CsNaMg2P2 in P4mm by PBEsol => E_f -0.61 eV/atom
Cd5SnS5Te in No. 156, at the lattice parameters of Pb5SnS5Te by PBEsol => min. optical phonon freq. at Γ (imag. as negative) -30.70 cm^-1
ScCd3AlO6 in No. 160, at 16 GPa by HSE06 => calculated minimum vertical band gap 2.147 eV
BaSrCd4N4 in No. 12 by r2SCAN+rVV10 => E_f -0.13 eV/atom
K2NaPO4 in No. 82 by PBEsol (remark: without LO-TO splitting) => highest optical phonon frequency at Γ 972 cm^-1
Ba4P2IBr in No. 10 by PBEsol => calculated minimum vertical band gap 1.075 eV
NiSn4 in No. 69 by PET-OMat-S (machine-learned potential) => highest Γ-point phonon frequency of the simulation cell 175.1 cm^-1
Sr3CaAu4As4 in No. 12 by PBEsol => incompressibility 65 GPa